Computed values

With GW (G0W0@HSE06), we obtain for GaAlNAs (space group Cc) a calculated smallest direct gap of 2.300 eV.

Calculations on LuNi$_{2}$Ge$_{2}$ (space group Fmmm) with DFT-r2SCAN yield a density of states within about 0.4 eV of the Fermi level of 0.623 states/eV per atom and a highest zone-centre vibration of the computed cell of 277.2 cm⁻¹.